Simulation summary

| Crystal | Space group | System | Functional | Result |
|---|---|---|---|---|
| SrAgO2 | P4/mmm | +1.6% uniaxial strain along [001], other dimensions held | SevenNet-l3i5 (machine-learned potential) | strain energy per atom 1.478 meV per atom; longitudinal stress in uniaxial tension (+) or compression (−) 1.883 GPa |
| intermetallic Ta7Mo | Cmmm | -2.4% biaxial strain in the (010) plane, other dimensions held | EAM (force field) | strain energy per atom 28.51 meV per atom; avg. in-plane stress (+ = tension) -11.26 GPa |